DFT results

formula	symmetry	theory	remark	net magnetic moment μ [μB/atom]
orthorhombic O$_9$Ta$_2$Ti$_2$	Cmcm, orthorhombic	r2SCAN	-	0.00
trigonal C$_{13}$Li$_2$Si$_{13}$	P3m1, trigonal	PBEsol	-	0.00
cubic GeRuW	F$\bar{4}$3m, cubic	HSE06	-	0.00
johannsenite (CaMnO$_6$Si$_2$)	-	r2SCAN+U	-	0.00
monoclinic CdCu$_2$S$_4$Si	Pc, monoclinic	HSE06	-	0.00
Pt2B	P42/mnm	r2SCAN	-	0.00
tetragonal Ag$_{10}$In$_6$P$_7$	P$\bar{4}$m2, tetragonal	r2SCAN	-	0.00
Sc2Hf2C2NCl2	P-3m1	r2SCAN	-	0.00
tetragonal PaPtSe	P4/nmm, tetragonal	LDA	-	0.00
hexagonal B$_4$CScZr$_2$	P6$_3$/mmc, hexagonal	r2SCAN	-	0.00
AuAlTe2	I-42d	HSE06+D3	-	0.00
fergusonite NbO$_4$Y	-	HSE06	-	0.00
trigonal Ba$_3$Pb$_6$ThTl$_2$	P$\bar{3}$m1, trigonal	r2SCAN+rVV10	-	0.00
cubic Dy$_2$LiRh	Fm$\bar{3}$m, cubic	PBEsol	4f moments left out	0.00
orthorhombic LaO$_6$TaTe	Pna2$_1$, orthorhombic	r2SCAN	-	0.00
cubic Cu$_4$Se$_4$Zr	P$\bar{4}$3m, cubic	HSE06	-	0.00
tetragonal AgAuNa$_4$	I422, tetragonal	r2SCAN	-	0.00
tetragonal Cu$_2$Te$_4$W	I$\bar{4}$2m, tetragonal	r2SCAN	-	0.00
rhombohedral Cl$_2$S$_4$Sc$_5$	R$\bar{3}$m, rhombohedral	r2SCAN	-	0.00
orthorhombic N$_4$W$_2$Zr	Pnnm, orthorhombic	r2SCAN	-	0.00
trigonal Ir$_2$KNiS$_6$	P$\bar{3}$1m, trigonal	r2SCAN	the magnetic order is undecided	0.10
NaTaW2Si6N12	P-62m	r2SCAN	-	0.00
cubic HfRuTe	F$\bar{4}$3m, cubic	r2SCAN	-	0.00
hexagonal Nb$_2$Zr	P6$_3$/mmc, hexagonal	r2SCAN+D4	-	0.00